DFT results

Formula  Symmetry  Case  Method  Remark  Result
HgB2C8N8  P-3m1  sheet, 2 layers  HSE06+D3  -  electron affinity χ 4.55 eV
tetragonal Rh$_8$Co(001) surface  No. 139  5.6 Å thick layer  DFT-r2SCAN  not the ground state; doubtful  net magnetic moment μ 0.47 μ_B/atom